With HISS, we obtain for the Mo_i defect in zinc-blende GaAs (No. 216) (μ_tot(q = +2) = 2 μB, μ_tot(q = +1) = 1 μB) a ΔQ in the one-dimensional configuration coordinate diagram (+2/+1) of 2.43 amu^½ Å and a maximum atomic displacement between charge states +2 and +1 of 0.11 angstrom.
Calculations on the Ga_Mg defect in MgO (magnesium oxide) (No. 225) (μ_tot(q = +1) = 0 μB, μ_tot(q = 0) = 1 μB) with HISS (remark: one charge is never the lowest (negative U)) yield a ΔQ in the one-dimensional configuration coordinate diagram (+1/0) of 1.69 amu^½ Å and a maximum atomic displacement between charge states +1 and 0 of 0.17 angstrom.